Co2Fe4Mn in Fmm2, orthorhombic by DFT (r2SCAN) => lattice constant a 2.820 Å, lattice constant b 4.011 Å, lattice constant c 28.05 Å
In9Mg2Sr in P4/mmm, tetragonal, neutral In-on-Mg antisite, supercell size: 24 atoms by DFT (LDA) => density of states within about 0.4 eV of the Fermi level 0.458 states/eV per atom
NbRb2Br2I4 in C2/m, monoclinic by HISS => density of states within about 0.4 eV of the Fermi level 0.285 states/eV per atom
ReZnF6 in R-3, rhombohedral, Al substitutional on Zn, sublattice concentration 1/4 by DFT (r2SCAN) (remark: doubtful) => substitution energy -2.25 eV
ordered Ga0.6Al0.4P0.6Sb0.4(100) in Imm2, orthorhombic, 6.1 Å thick film by DFT (PBEsol) => electron affinity 4.99 eV
AlInNSb in P3m1, trigonal, neutral Al-on-In antisite, 36-atom supercell, elemental reference states by DFT (PBEsol) => formation energy -1.09 eV
UBC in Cmcm, neutral B vacancy, 24-atom cell, from the pure elements by DFT (r2SCAN) => formation energy 2.92 eV
VTiN in P3m1, trigonal, neutral Ti vacancy defect, supercell size: 27 atoms by DFT (r2SCAN) => density of states within about 0.4 eV of the Fermi level 0.557 states/eV per atom
CaYNi2As2 in P63/mmc, Mn substituting for Ni, 1 in 12 by MACE-MPA-0 (machine-learned potential) => substitution energy 1.25 eV
ordered MoS1.5Te0.5 in P2/m, monoclinic, ultrathin sheet, 3 ML by rVV10 (remark: doubtful) => ionization potential 5.51 eV
Cu4Zn5 in I4/mmm by r²SCAN+D4 => density of states within about 0.2 eV of the Fermi level 0.204 states/eV per atom
Cu5Ag2(11-20) in R-3m, rhombohedral, 4.0 Å thick film by r²SCAN+D3(BJ)-ATM => work function 4.29 eV
Al2InC(10-10) in P63/mmc, hexagonal, 10.8 Å thick film by hybrid DFT (HSE06) (remark: doubtful: it includes the strain energy of another functional's geometry) => surface energy 1.40 J/m²
Pt2LaSrP2 in P63/mmc, hexagonal, neutral La-on-Pt antisite, 48-atom supercell, elemental reference states by DFT (PBEsol) => formation energy 2.37 eV
NbMoCo6 in Pmm2, W substituting for Mo, 1 in 4 by MACE-MPA-0 (machine-learned potential) => substitution energy -0.02 eV
HgC4N2H4Br2(100) in C2/m, monoclinic, 11.9 Å thick film by SevenNet-0 (machine-learned potential) => surface energy 0.08 J/m²
NiPt in I41/amd, (001) surface, 5.7 Å film by DFT (r2SCAN) => theoretical band gap 0.00 eV [measured: bulk Pt0.5Ni0.5 (alloy, disordered fcc, Fm-3m): band gap 0 eV (a metal, no gap)]
Ni3PdPt2(11-20) in P3m1, trigonal, 8.0 Å thick film by EAM (force field) => surface energy 2.13 J/m²
PtNiZr4Ge2Si2 in Cm, monoclinic by PET-OMat-S (machine-learned potential) => transverse speed of sound in a polycrystal 3.015 km/s, elastic Debye temperature 388.5 K
palmierite-type strontium orthovanadate, Sn substitutional on vanadium, 25% Sn doping by PBEsol+U (remark: doubtful: the cell's symmetry or starting geometry may have kept it from a lower structure) => largest spin moment on one atom 0.254 μB
WMoS3Te in R3m, neutral Te-on-Mo antisite, 54-atom cell, from the pure elements by rVV10 => formation energy 4.86 eV
Mo3Nb2Ti(100) in Cmm2, orthorhombic, 9.5 Å thick film by DFT (LDA) => theoretical band gap 0.00 eV
BeGeSb2 in I-42d, tetragonal by CAM-B3LYP => theoretical widest gap near the Fermi level 2.912 eV, theoretical gap between filled and empty levels 2.912 eV
Co3Si in P63/mmc, hexagonal, Ga substitutional on Si, sublattice concentration 1/6 by DFT (r2SCAN) => density of states within about 0.4 eV of the Fermi level 0.921 states/eV per atom, spin polarisation near the Fermi level -60.93 %, net spin moment of the cell 23.74 μB, largest spin moment on one atom 1.442 μB
RhPtAg in P4/nmm by DFT (PBEsol) => formation energy 0.00 eV per atom
MoTi3 in Imma, orthorhombic by DFT (PBEsol) => volume 15.9 Å³ per atom
CdCs2GeTe4(100) in I-42m, tetragonal, 18.0 Å thick film by WC => ionization potential 5.06 eV
SnVS2Se2 in Pm, monoclinic, P substitutional on Se (site 1 of 4), 12.5% P doping by r²SCAN+D3(BJ) => lattice constant a 6.407 Å, lattice constant b 3.529 Å, lattice constant c 11.70 Å, mean distance from the doped site to its 3 nearest neighbours 2.484 Å, change in volume per atom -0.687 %
Nb2TiC in P63/mmc, hexagonal by SevenNet-0 (machine-learned potential) => shear modulus (Hill average) 40.39 GPa, Young's modulus (Hill average) 112.5 GPa, elastic constant C11 264.4 GPa, elastic constant C12 149.4 GPa, elastic constant C13 131.1 GPa, elastic constant C33 228.5 GPa
PtRh7 in Fm-3m, cubic, Ag substitutional on Pt, sublattice concentration 1/4 by optB88-vdW => density of states within about 0.4 eV of the Fermi level 1.446 states/eV per atom
Ge5Si2C in Cmm2, orthorhombic, neutral C vacancy defect, 32-atom supercell, elemental reference states by DFT (PBEsol) (remark: doubtful: a label or description may not fit the structure that was computed) => formation energy -0.87 eV
L12 SnNi3, Ti substitutional on Ni, sublattice concentration 1/24 by DFT (r2SCAN) => lattice constant a 3.710 Å, mean distance from the doped site to its 12 nearest neighbours 2.650 Å, change in volume per atom 1.771 %